Computed values

Formula	Space group	Case	Theory	Remark	Result
monoclinic ordered SnSe1.5Te0.5	Pm	-	rVV10	doubtful: it relaxed to a cell whose proportions differ from the given one's by over 8%	formation energy from the elements -0.23 eV atom⁻¹
tetragonal ordered Hf0.5Ti0.5NiGe2	P4mm	vanadium at the Hf position, sublattice concentration 1/4	r²SCAN	-	lattice constant a 3.716 Å; c lattice constant 8.612 Å; average of the 12 shortest interatomic distances from the doping site 2.815 Å; ΔV/V (per-atom volumes) -1.805 %
tetragonal CoPtNi2	I4/mmm	Cu at the Co position (Cu_Co), sublattice concentration 1/8	HISS	doubtful: the cell isn't fully relaxed	electronic DOS in a window of about ±0.4 eV centered on the Fermi energy 0.238 states/eV per atom; spin polarisation of the electronic states near the Fermi level -19.84 %; net magnetic moment of the simulation cell (spin only) 32.7 Bohr magnetons; largest local magnetic moment (spin contribution) 2.605 Bohr magnetons
monoclinic Cs2PbSnGeTe4	Cm	-	r2SCAN-L	doubtful: it includes the strain energy of another functional's geometry	formation energy from the elements -0.66 eV atom⁻¹
Ca2MnI6	-	atomically thin sheet	HLE16	-	largest local magnetic moment (spin contribution) 4.619 Bohr magnetons
monoclinic LaRh3	C2/m	-	HSE12s	-	electronic DOS in a window of about ±0.4 eV centered on the Fermi energy 0.655 states/eV per atom
orthorhombic CdSnAsP	I212121	-	r2SCAN+rVV10	-	electronic DOS in a window of about ±0.4 eV centered on the Fermi energy 0.063 states/eV per atom
Ga4Si2TeSe	I-4	-	AM05	doubtful: it includes the strain energy of another functional's geometry	formation energy from the elements -0.17 eV atom⁻¹